Computed values

rutile hafnium oxide by SevenNet-0 (machine-learned potential) -> formation energy -3.57 eV per atom; vs expt.: HfO2 (phase not stated): formation enthalpy = -273.6 kcal/mol (298.15 K, combustion calorimetry)
titanium monosilicide (TiSi), (010)-oriented film, approximately 9 Å thick by DFT-r2SCAN -> density of states within about 0.2 eV of the Fermi energy 0.505 states/eV per atom
orthorhombic Hf3Co2Ge3 (space group Cmcm, #63), (001) surface, d_slab = 19.7 Å by DFT-PBEsol -> density of states within about 0.2 eV of the Fermi energy 0.709 states/eV per atom
orthorhombic ordered W0.5Mo0.5SO (space group Cmmm, #65) by DFT-PBEsol -> atomic volume 14.1 Å^3/atom
rhombohedral ordered In0.5Al0.5P0.5Sb0.5 (space group R3m, #160), (11-20) surface, d_slab = 6.4 Å by DFT-PBE -> surface energy 0.38 J/m²
rhombohedral ordered InAs0.25Sb0.75 (space group R3m, #160), neutral V_In defect (site 4 of 4), 32-site supercell by DFT-PBEsol -> avg. 1NN radial relaxation around the defect (+ outward, − inward) -0.435 Å, maximum change in position of a host atom 0.445 Å
Cs2MnTe2 (space group C2/c), neutral H interstitial, 30-atom cell by HSEsol -> theoretical largest gap near EF 2.051 eV, theoretical HOMO-LUMO gap 2.051 eV, total magnetization of the cell 1 Bohr magnetons, maximum local spin moment 4.418 Bohr magnetons
Th2SiGe, (010) film, about 12 Å thick (on the ordered crystal's own axes) by DFT-PBEsol -> vacuum work function 3.45 eV